Computed values

crystal & space group & system & experimental value & theory & remark & result \\
\hline
YCr$_2$AlO$_6$ & R3 & R3 chemical order, 62% hetero-pairs & - & HSE & not the ground state & largest atomic spin magnetic moment 2.617 Bohr magnetons; total energy with respect to the R3 configuration with 100% unlike-atom pairs -1.340 meV/atom \\
K$_5$VO$_5$ & C2/c & - & - & PBE+U & - & largest atomic spin magnetic moment 0.000 Bohr magnetons \\
Rb2FeF5 & P4/mmm & - & Rb2FeF5 (Pnma): ordered moment 3.5 μB (for Fe, extrapolated to 0 K) & HSE & - & largest atomic spin magnetic moment 4.315 Bohr magnetons \\
Cs$_2$CuMnI$_5$Cl & Fmm2 & spin-parallel state & - & r²SCAN & - & largest atomic spin magnetic moment 3.942 Bohr magnetons \\
MgCdCoAs$_2$O$_8$ & P1 & +1.6% (001) biaxial strain & - & HSE & - & largest atomic spin magnetic moment 2.737 Bohr magnetons \\
CuMoO$_4$ & C2/c & - & - & r²SCAN & - & largest atomic spin magnetic moment 0.650 Bohr magnetons \\
CuGaO$_2$ & Pm & - & - & HSE & - & largest atomic spin magnetic moment 0.019 Bohr magnetons \\
MnTiCl$_6$ & R$\bar{3}$ & - & - & MS2 & - & largest atomic spin magnetic moment 4.373 Bohr magnetons \\